## MgPd₈Sn₂ (Immm)
r2SCAN results
optical absorption per unit volume of a small spherical particle in water between 400 and 700 nm: 19 μm²/μm³
optical absorption per unit volume of a small spherical particle in water between 700 and 1350 nm: 4.8 μm²/μm³

## La₃B₂N₅ (P2₁/c)
r2SCAN results
number of electrons in occupied 2p states per N atom: 4.0
centre of gravity of the occupied N 2p states with respect to the top of the valence band: -2.55 eV

## TaVW3 (Cmcm)
r2SCAN results
bulk modulus K: 269 GPa

## BaCa₂GeBr₈ (P2/m)
r2SCAN+rVV10 results
average volume per atom: 33.8 Å3/atom

## Li₆WO₆ (R-3)
r2SCAN+SOC results
valence-band spin splitting: 0.00 meV
linear spin-splitting coefficient for holes: 0.00 eV Å
conduction band spin-splitting energy: 0.00 meV
conduction-band spin-splitting constant α: 0.00 eV Å

## RbBa₂RuO₅ (Immm)
HSE06 results
calculated VBM–CBM gap: 2.61 eV

## LaY(AsO₄)₂ (I-4)
r2SCAN results
⟨V_Bader⟩(La): 17.1 Å3
⟨V_Bader⟩(Y): 12.4 Å3
⟨V_Bader⟩(As): 7.0 Å3
⟨V_Bader⟩(O): 13.3 Å3

## Rb₂PaCl₆ (P-3m1)
r2SCAN+rVV10 results
Cl quadrupolar coupling constant C_Q (absolute value): 4.99 MHz
highest ν_NQR(Cl): 2.67 MHz

## Li₂Cu(AsO₄)(CO₃) (P2₁/m)
r2SCAN results
heat of formation: -1.48 eV/atom

## LaIr₂Zn₃ (P6/mmm)
r2SCAN results
average volume per atom: 17.7 Å3/atom

## La₇HgBr₁₂ (R-3)
r2SCAN+rVV10 shifted to the HSE06 gap results
high-frequency dielectric constant: 30.0
optical constant n at 589 nm: 1.68
Δn (long-wavelength limit): 5.160
optical birefringence at 589 nm: 0.273
photon energy at which the direct absorption coefficient reaches 1 μm⁻¹: 0.18 eV
calculated blueshift of the absorption onset from the bandgap: 0.04 eV

## Ca2YbSb2 (P-3m1)
r2SCAN+rVV10 results
heat of formation: -1.14 eV/atom